| formula | symmetry | case | experiment | functional | remark | surface energy [J/m2] |
|---|---|---|---|---|---|---|
| ordered Ga₀.₆Al₀.₄P₀.₈As₀.₂ | Imm2 | (100) surface plane, 3.9 Å thick layer | - | SevenNet-l3i5 (machine-learned potential) | - | 0.62 |
| Ga3AlP2As2 | Cm | (010) surface, 8.0 Å film | - | MS2 | doubtful: it includes the strain energy of another functional's geometry | 0.81 |
| ordered AlP₀.₅As₀.₅ | P3m1 | (112̄0) surface plane, 11.8 Å thick layer | - | DFT (r2SCAN) | doubtful: it includes the strain energy of another functional's geometry | 0.84 |
| ordered Ge₀.₅Si₀.₅O₂ | P4̄2₁m | (001) surface plane, 5.6 Å thick layer | - | DFT (LDA) | doubtful: it includes the strain energy of another functional's geometry | 1.75 |
| TiSiO₄ | Cmmm | (010) surface plane, 9.4 Å thick layer | - | DFT (r2SCAN) | - | 1.42 |
| NiCuSb2 | P-3m1 | (10-10) surface, 10.5 Å film | - | AM05 | - | 0.95 |
| CuP2 | P21/c | (001) surface, 3.5 Å film | - | DFT-PBE | - | 0.79 |
| NbS2 | P42/mnm | (100) surface, 12.0 Å film | - | DFT (LDA) | doubtful: it includes the strain energy of another functional's geometry | 0.74 |
| D0a Cu₃Al | - | (100) surface plane, 8.3 Å thick layer | - | DFT-PBEsol | - | 1.56 |
| Mo₂C | P3̄m1 | (112̄0) surface plane, 6.1 Å thick layer | - | PET-MAD-S 1.6 (machine-learned potential) | - | 3.02 |
| CoAl₂ | P2/m | (001) surface plane, 19.0 Å thick layer | - | MACE-MPA-0 (machine-learned potential) | - | 1.64 |
| eta-AuSn₄ | Ccce | (001) surface plane, 9.7 Å thick layer | - | DFT-PBEsol | - | 0.60 |
| L11 CoPt | - | (112̄0) surface plane, 4.1 Å thick layer | - | MEAM (force field) | - | 2.20 |
| GaAlS₃ | C2/m | (001) surface plane, 13.8 Å thick layer | - | DFT-PBE | - | 0.57 |
| TaNbN2 | P-6m2 | (11-20) surface, 4.4 Å film | - | DFT-PBE | doubtful: it includes the strain energy of another functional's geometry | 2.53 |
| WGeSi | I4mm | (110) surface plane, 4.6 Å thick layer | - | DFT-PBEsol | - | 2.15 |
| AuAlS3 | Cc | (010) surface, 5.6 Å film | - | DFT-PBE | doubtful: it includes the strain energy of another functional's geometry | 0.21 |
| rocksalt LiCl | Fm3̄m | (110) surface plane, 14.3 Å thick layer | - | DFT-PBE | doubtful: it includes the strain energy of another functional's geometry | 0.30 |
| FeNiS₄ | P2/m | (110) surface plane, 10.8 Å thick layer | - | optB88-vdW | doubtful: it includes the strain energy of another functional's geometry | 0.61 |
| MoRu | P6̄m2 | (112̄0) surface plane, 6.8 Å thick layer | - | PET-OMat-S (machine-learned potential) | - | 2.58 |
| VNbO₄ | I4̄m2 | (100) surface plane, 5.8 Å thick layer | - | DFT (r2SCAN) | doubtful: it includes the strain energy of another functional's geometry | 0.91 |
| ordered Sn₀.₅Si₀.₅C | P3m1 | (112̄0) surface plane, 6.7 Å thick layer | - | PBE+D3(BJ) | doubtful: it includes the strain energy of another functional's geometry | 1.98 |
| hcp Pd | P63/mmc | (10-10) surface, 9.4 Å film | Pd (fcc, Fm-3m): mean surface energy = 2.1 J/m² | DFT-PBEsol | doubtful: the cells may differ in a second way, such as a distortion that only some of them made, so their differences needn't come from the stated change | 1.70 |
| NbW | Cmmm | (010) surface plane, 15.9 Å thick layer | - | DFT-PBE | - | 2.67 |